Calculations on bis(ethylcyclopentadienyl)ruthenium adsorbed on a full inhibitor layer of hexanethiol (bound by HexSH → C6H13S* + ½ H2; 5.7 per nm²), less one molecule per cell, on bare ruthenium(0001) (1.57 nm² cell, gas at 10 Pa) with transition-state theory on rev-vdW-DF2//r2SCAN+rVV10 (remark: not checked against measurements; with estimated vibrations) yield a log10 of the equilibrium fractional coverage by the intact molecule, ignoring reactions (250 °C) of -10.4.
Calculations on 1T-PtSe2 monolayer, free-standing, with one top-side Se point vacancy and one Fe atom with HSE06+rVV10 on r2SCAN+rVV10 geometries (remark: the same calculation in r2SCAN+rVV10 missed its lab check; an electronic state is unsure) yield an energy relative to the free atom (at the transition state for passing through) of -2.10 eV and an energy relative to an adatom on the pristine sheet (at the transition state for passing through) of -0.61 eV.
With scalar-relativistic r2SCAN, we obtain for the Na–Rb pair (neutral atoms, isolated) (lowest electronic state found, relative to the separate atoms) (remark: not checked against measurements) an interaction energy (1.1 Å apart) of 56.73 eV, an interaction energy (1.2 Å apart) of 40.43 eV, an interaction energy (1.3 Å apart) of 28.79 eV, an interaction energy (1.4 Å apart) of 20.40 eV, an interaction energy (1.5 Å apart) of 14.41 eV and an interaction energy (1.6 Å apart) of 10.20 eV.
Calculations on HCOOH adsorbed on Rh(211) precovered with 1.7 hfac per nm² (1.78 nm² cell, hfac: hexafluoroacetylacetonate) with optB88-vdW//rev-vdW-DF2 (remark: the same calculation in rev-vdW-DF2 missed its lab check on clean surfaces; the search may have missed a lower arrangement of the layer; the clean surface's cell may differ in width) yield a change in adsorption energy from the clean surface (positive if weaker) of -0.21 eV.